DFT results

## calcite-type ScBO3 in R-3c, rhombohedral
diffusion Monte Carlo on cohesion (with LDA's fixed nodes, against r2SCAN) results
cohesive energy correction ΔE_coh from diffusion quantum Monte Carlo: -0.03 eV atom⁻¹

## rutile-type ZrO2 in P42/mnm, tetragonal
diffusion Monte Carlo on cohesion (with LDA's fixed nodes, against r2SCAN+rVV10) results
cohesive energy correction ΔE_coh from diffusion quantum Monte Carlo: -0.02 eV atom⁻¹

## B3AsO6 in R3, rhombohedral
diffusion Monte Carlo on cohesion (with LDA's fixed nodes, against r2SCAN+rVV10) results
cohesive energy correction ΔE_coh from diffusion quantum Monte Carlo: -0.11 eV atom⁻¹

## Be6P3N in Ia-3
diffusion Monte Carlo on cohesion (with LDA's fixed nodes, against r2SCAN) results
cohesive energy correction ΔE_coh from diffusion quantum Monte Carlo: -0.31 eV atom⁻¹

## Si3B22C4 in Cm, monoclinic
diffusion Monte Carlo on cohesion (with LDA's fixed nodes, against r2SCAN) results
cohesive energy correction ΔE_coh from diffusion quantum Monte Carlo: -0.13 eV atom⁻¹

## cubic antiperovskite Mg3SbN
diffusion Monte Carlo on cohesion (with LDA's fixed nodes, against r2SCAN+rVV10) results
cohesive energy correction ΔE_coh from diffusion quantum Monte Carlo: -0.29 eV atom⁻¹

## Zr2P4O11F6 in P21/m
diffusion Monte Carlo on cohesion (with LDA's fixed nodes, against r2SCAN+rVV10) results
cohesive energy correction ΔE_coh from diffusion quantum Monte Carlo: -0.01 eV atom⁻¹

## NaBa2BrO6 in Fm-3m, cubic
diffusion Monte Carlo on cohesion (with LDA's fixed nodes, against r2SCAN) results
cohesive energy correction ΔE_coh from diffusion quantum Monte Carlo: -0.26 eV atom⁻¹

## CsBI4 in Pnma, orthorhombic
diffusion Monte Carlo on cohesion (with LDA's fixed nodes, against r2SCAN) results
cohesive energy correction ΔE_coh from diffusion quantum Monte Carlo: 0.09 eV atom⁻¹

## Si2B11P in Cm
diffusion Monte Carlo on cohesion (with LDA's fixed nodes, against r2SCAN) results
cohesive energy correction ΔE_coh from diffusion quantum Monte Carlo: -0.14 eV atom⁻¹

## Be7O4N2 in P63/mmc, hexagonal
diffusion Monte Carlo on cohesion (with LDA's fixed nodes, against r2SCAN+rVV10) results
cohesive energy correction ΔE_coh from diffusion quantum Monte Carlo: -0.28 eV atom⁻¹

## B2AsP in I-42d, tetragonal
diffusion Monte Carlo on cohesion (with LDA's fixed nodes, against r2SCAN+rVV10) results
cohesive energy correction ΔE_coh from diffusion quantum Monte Carlo: -0.19 eV atom⁻¹

## Rb2KZrSeClF4 in P4mm
diffusion Monte Carlo on cohesion (with LDA's fixed nodes, against r2SCAN) results
cohesive energy correction ΔE_coh from diffusion quantum Monte Carlo: 0.06 eV atom⁻¹

## CsSrI3 in Pnma, orthorhombic
diffusion Monte Carlo on cohesion (with LDA's fixed nodes, against r2SCAN) results
cohesive energy correction ΔE_coh from diffusion quantum Monte Carlo: 0.15 eV atom⁻¹

## Mg5Be7As8 in P-42m, tetragonal
diffusion Monte Carlo on cohesion (with LDA's fixed nodes, against r2SCAN+rVV10) results
cohesive energy correction ΔE_coh from diffusion quantum Monte Carlo: -0.34 eV atom⁻¹

## Be19SiO2N10 in P63/mmc, hexagonal
diffusion Monte Carlo on cohesion (with LDA's fixed nodes, against r2SCAN) results
cohesive energy correction ΔE_coh from diffusion quantum Monte Carlo: -0.26 eV atom⁻¹

## andalusite (Al2SiO5)
diffusion Monte Carlo on cohesion (with LDA's fixed nodes, against r2SCAN) results
cohesive energy correction ΔE_coh from diffusion quantum Monte Carlo: 0.02 eV atom⁻¹

## MgSe in I-43m
diffusion Monte Carlo on cohesion (with LDA's fixed nodes, against r2SCAN+rVV10) results
cohesive energy correction ΔE_coh from diffusion quantum Monte Carlo: -0.13 eV atom⁻¹

## Y2Zr2O2N2I3F in Pmmn, orthorhombic
diffusion Monte Carlo on cohesion (with LDA's fixed nodes, against r2SCAN+rVV10) results
cohesive energy correction ΔE_coh from diffusion quantum Monte Carlo: -0.09 eV atom⁻¹

## wurtzite BeS in P63mc, hexagonal
diffusion Monte Carlo on cohesion (with LDA's fixed nodes, against r2SCAN) results
cohesive energy correction ΔE_coh from diffusion quantum Monte Carlo: -0.20 eV atom⁻¹

## SiB2CS2 in P3m1, trigonal
diffusion Monte Carlo on cohesion (with LDA's fixed nodes, against r2SCAN+rVV10) results
cohesive energy correction ΔE_coh from diffusion quantum Monte Carlo: -0.14 eV atom⁻¹

## B3N3I2 in Pc, monoclinic
diffusion Monte Carlo on cohesion (with LDA's fixed nodes, against r2SCAN+rVV10) results
cohesive energy correction ΔE_coh from diffusion quantum Monte Carlo: -0.06 eV atom⁻¹

## Si2O3S in P21, monoclinic
diffusion Monte Carlo on cohesion (with LDA's fixed nodes, against r2SCAN+rVV10) results
cohesive energy correction ΔE_coh from diffusion quantum Monte Carlo: -0.07 eV atom⁻¹

## Cs5CBr4 in P-1, triclinic
diffusion Monte Carlo on cohesion (with LDA's fixed nodes, against r2SCAN) results
cohesive energy correction ΔE_coh from diffusion quantum Monte Carlo: 0.11 eV atom⁻¹

## Mg2Be2ON2 in R-3m, rhombohedral
diffusion Monte Carlo on cohesion (with LDA's fixed nodes, against r2SCAN) results
cohesive energy correction ΔE_coh from diffusion quantum Monte Carlo: -0.15 eV atom⁻¹

## Mg5Si2O8F2 in P21/c
diffusion Monte Carlo on cohesion (with LDA's fixed nodes, against r2SCAN) results
cohesive energy correction ΔE_coh from diffusion quantum Monte Carlo: 0.00 eV atom⁻¹

## Cs6BaCl8 in Fm-3m, cubic
diffusion Monte Carlo on cohesion (with LDA's fixed nodes, against r2SCAN) results
cohesive energy correction ΔE_coh from diffusion quantum Monte Carlo: 0.04 eV atom⁻¹

## SiSe2 in I-42d, tetragonal
diffusion Monte Carlo on cohesion (with LDA's fixed nodes, against r2SCAN) results
cohesive energy correction ΔE_coh from diffusion quantum Monte Carlo: 0.04 eV atom⁻¹

## Ca3AsN in Pnma, orthorhombic
diffusion Monte Carlo on cohesion (with LDA's fixed nodes, against r2SCAN) results
cohesive energy correction ΔE_coh from diffusion quantum Monte Carlo: -0.24 eV atom⁻¹

## Sc2O3 in R-3c, rhombohedral
diffusion Monte Carlo on cohesion (with LDA's fixed nodes, against r2SCAN) results
cohesive energy correction ΔE_coh from diffusion quantum Monte Carlo: -0.12 eV atom⁻¹

## Al3BC3 in P63/mmc, hexagonal
diffusion Monte Carlo on cohesion (with LDA's fixed nodes, against r2SCAN) results
cohesive energy correction ΔE_coh from diffusion quantum Monte Carlo: -0.03 eV atom⁻¹

## YAlCO in P63mc, hexagonal
diffusion Monte Carlo on cohesion (with LDA's fixed nodes, against r2SCAN) results
cohesive energy correction ΔE_coh from diffusion quantum Monte Carlo: 0.06 eV atom⁻¹